Simulation summary

bare Ru(0001) surface, reaction [C5H14NSi]* + Ta(NMe2)5 → NMe2* + [C5H14NSi]Ta(NMe2)4* (Ta(NMe2)5 = pentakis(dimethylamido)tantalum) at a full inhibitor layer of (dimethylamino)trimethylsilane (bound by SiMe3(NMe2) → SiC5H14N* + ½ H2; 1.9 per nm²), cell footprint 1.57 nm²; r²SCAN+rVV10 (remark: not checked against measurements; from a constrained structure, not a true saddle); transition-state level, with the zero of energy at the separated reactants 2.52 eV; activation barrier relative to the adsorbed state 3.16 eV
LaCl3(10-10), reaction La(CH3)* + 2 Cl* → La vacancy + LaCl2(CH3)(g) at a top La atom (originally bonded to 8 Cl), 1.96 nm² cell; HSE06-D3(BJ)//r²SCAN+rVV10 (remark: not checked against measurements); desorption energy (E_des) of the etch product 4.86 eV